Calculated properties

## Ca4Zn4AsP3H4 (Cm)
LDA results
remark: doubtful: it includes the strain energy of another functional's geometry
enthalpy of mixing ΔH_mix from the P63mc end members CaZnPH and CaZnAsH: 1.970 meV atom⁻¹